DFT results

| Crystal | System | Functional | Remark | Mo 3d5/2 binding energy (referenced to the Fermi level, calibrated to one measured line) [eV] | ΔE<sub>B</sub>(Mo 3d5/2) relative to the substrate line [eV] |
|---|---|---|---|---|---|
| bare (110)-oriented molybdenum surface | surface Mo atom (bonded to H and 10 Mo, and to C and Pt of the adsorbate; 0.1 Å above the adsorbate-free surface's top heavy atom; one of 2 alike) beside intact adsorbed Pt(MeCp)Me3, surface coverage 0.89 nm⁻² | RPBE ΔSCF on r²SCAN+rVV10 geometries | its lab check passed, but had no case like this; partly dissociated, with a bond stretched by over 18% | 227.86 | -0.04 |